Calculated properties

1. (101)-oriented α-cristobalite SiO2 with a single-silanol surface concentration of 4.9 × 10¹⁴ cm⁻², C atom (in C4H12N, which has no bond to the surface; bonded to 2 H, N and C; one of 2 alike) of reacted HNEt2 (turned into C4H12N (with H from the slab, with no bond to the surface)), coverage 0.61 per nm²: PBEsol ΔSCF on r2SCAN+rVV10 geometries (remark: its lab check passed, but had no case like this; other products may be lower) C 1s core-electron binding energy (CEBE) from the adsorbate-free substrate's vacuum level on a scale anchored to one measured line 291.98 eV
2. oxygen vacancy near the HfO2/Si(001) interface, 4.2 Å into the amorphous HfO2 from interface 2, the lower (001) face of Si against HfO2, at a site bonded to 3 Hf: HSE06 (remark: one site in one model; one charge is only metastable; the defect moves or rebonds away from this site; not converged with the cell's size; a lower structure may be missing; this method missed its lab check; includes rebonding) configuration-coordinate difference ΔQ between the +2 and 0 charge states 16.0 amu^½ Å